DFT results

At the hybrid DFT (HSE06) level, stannite-type Cu2MgSnS4 shows a calculated least direct gap of 1.51 eV and a calculated band gap with spin-orbit coupling of 1.50 eV. In the lab, Cu2MgSnS4 (I-42m) shows a band gap of 1.6 eV.
At the hybrid DFT (HSE06) level, cubic MgTi3N4 (Pm-3m) shows a calculated band gap of 0.00 eV.
According to G₀W₀@r²SCAN, monoclinic HfGe2O6 (C2/c) has a calculated excess of the least direct gap over the band gap by G0W0, before the exciton of 0.04 eV.
At the DFT (r2SCAN) level, the (11-21) surface of Zr3O (P6322) (remark: on the first side of (11−21), next to Zr) shows a barrier to splitting adsorbed NH3 in r2SCAN of 0.56 eV, an energy of NH3's fragments side by side in r2SCAN of -2.97 eV and a transition-state energy for splitting NH3 in r2SCAN of -0.629 eV.